DFT results

We ran r²SCAN on WMo2Si6 (space group Fmmm) (no spin) and found that its bulk modulus K is 224 GPa.
When K2Te5 (space group Cmcm) is calculated with r2SCAN+rVV10, the bulk modulus K is 21 GPa.
When layered perovskite K2La2Ti3O10 is calculated with r2SCAN+rVV10, the bulk modulus K is 124 GPa.
When Pt2RhSi (space group C2/m) is calculated with r²SCAN, the bulk modulus K is 228 GPa.
When SrCoSi (space group P4/nmm, no. 129) is calculated with r²SCAN, the bulk modulus K is 42 GPa.
We ran r²SCAN on MgWRu8 (space group Amm2) and found that its bulk modulus K is 286 GPa.
When Sr2CdN2 (space group I4/mmm, no. 139) (nonmagnetic calculation) is calculated with r²SCAN, the bulk modulus K is 69 GPa.
When Li5Sc2Nb2C3 (space group P-3m1, no. 164) is calculated with r²SCAN, the bulk modulus K is 42 GPa.
When Zr2O3S (space group P4/nmm, no. 129) is calculated with GGA-PBE, the bulk modulus K is 195 GPa.
We ran r²SCAN on CoNiBe2 (space group P4/mmm) and found that its bulk modulus K is 207 GPa.
We ran r²SCAN on SmFe4P12 (space group Im-3) and found that its bulk modulus K is 166 GPa.
We ran r²SCAN on n = 3 Ruddlesden-Popper Ba4Pb3O10 and found that its bulk modulus K is 109 GPa.